{"formula": "4H-SiC", "sg": "P63mc", "case": "B on C's site next to interstitial F, 4H polytype, charge -1, spin 1/2, on the quasi-cubic site of C, about Cs symmetry, nucleus: C with 4 Si at 1.88 to 1.90 Å, 3.04 Å from the atom with the most spin, mean of 2 alike", "xc": "r²SCAN on HSE06 geometries", "remark": "this charge is never the stable one", "Voronoi spin population of the atom [electrons]": 0.026}
{"formula": "rocksalt PbSe", "case": "interstitial copper, with the pure elements as reservoirs", "xc": "hybrid DFT (HSE06)", "remark": "a lower state may be missing; not checked against measurements", "midgap formation energy [eV]": 0.62, "most stable charge state with the Fermi level at midgap [e]": 1, "defect formation energy ΔH_D,q (q = +1, E_F = E_V) [eV]": 0.26}
{"formula": "amorphous HfO2 with 6.7 F per nm²", "case": "surface Hf atom (bonded to 3 O and 3 F, and to Cl of the adsorbate; 2.7 Å below the adsorbate-free surface's top heavy atom) beside intact adsorbed AlCl3, coverage 0.84 per nm²", "xc": "r²SCAN ΔSCF on r²SCAN+rVV10 geometries", "remark": "its lab check passed, but had no case like this; one small patch, and a learned potential made the glass; the surface is metastable, as it has a lower form; less sure for a transition metal in a compound", "Hf 4f7/2 CLS relative to the substrate component [eV]": 0.79, "initial-state component of the Hf 4f7/2 binding energy shift with respect to the substrate line [eV]": 0.64, "final-state (screening) contribution to the Hf 4f7/2 binding energy shift from the substrate line [eV]": 0.15}
{"formula": "the reaction SiH3Cl* → SiH3* + Cl* on Si-terminated NiSi2(111) precovered with 5.2 CH2CHCH2 per nm²", "case": "1.15 nm² cell", "xc": "harmonic transition-state theory on r²SCAN+rVV10//rev-vdW-DF2", "remark": "the same calculation in rev-vdW-DF2 missed its lab check on clean surfaces' barriers; the surface itself rearranges; the layer has a lower arrangement that the search missed; the layer rearranges into a higher form than its reference, and a lower one may exist; the search may have missed a lower arrangement of the layer; only an estimate, as no saddle converged", "200 °C forward rate constant, log10(k/s⁻¹)": -13.0, "300 °C forward rate constant, log10(k/s⁻¹)": -8.8, "400 °C forward rate constant, log10(k/s⁻¹)": -5.9, "log10 of the backward rate constant in site⁻¹ s⁻¹ at 300 °C and unit coverages": -12.9}
{"formula": "reaction AlH(CH3)2* → AlH(CH3)* + CH3* on Al/Ni-terminated NiAl(110) precovered with 3.0 Me-amd per nm²", "case": "1.64 nm² cell, Me-amd: N,N'-dimethylacetamidinate", "xc": "rev-vdW-DF2", "remark": "this method missed its lab check on clean surfaces' barriers; the barrier may be too high, as the path starts above the reactants' lowest state; the layer rearranges into a higher form than its reference, and a lower one may exist; the clean surface's cell may differ in width", "change in apparent activation energy relative to the clean surface, both measured from the gas phase [eV]": 1.05}
{"formula": "complexation reaction [Au(C2H3O2)(H2O)] + C2H3O2⁻ → [Au(C2H3O2)2]⁻ + H2O in water", "case": "ligand, in any protonation state: acetate", "xc": "ωB97M-V/SMD//B3LYP-D4 with no outer waters", "remark": "this method missed its lab check; the method's mean absolute error on like measurements is 9.3 log units", "decadic logarithm of the complexation constant at 25 °C": 7.3, "standard free energy of reaction (ΔG°_r, 25 °C) [kJ/mol]": -41.6}
{"formula": "wurtzite AlN", "sg": "P63mc", "case": "Zr on Al's site, charge 0, spin 1/2, about Cs symmetry, nucleus: Al with 4 N at 1.87 to 1.92 Å, 3.01 Å from the atom with the most spin", "xc": "r²SCAN on HSE06 geometries", "quadrupole coupling constant C_Q(²⁷Al) [MHz]": -2.54, "Voronoi spin population of the atom [electrons]": 0.013}
{"formula": "rhombohedral LaAlO3", "sg": "R-3c", "case": "Hf on Al's site next to a vacancy of La, charge -2, atom: O with 2 Al at 1.87 to 1.88 Å and 3 La at 2.59 to 2.66 Å, 2.7 Å from the defect", "xc": "r²SCAN ΔSCF", "remark": "such values missed their lab check", "O 1s core-level binding energy shift from the defect-free crystal [eV]": -0.51, "O 1s BE shift due to initial-state effects, relative to the perfect lattice [eV]": -0.59, "ΔE_B(O 1s) due to final-state effects (vs. the pristine host) [eV]": 0.08}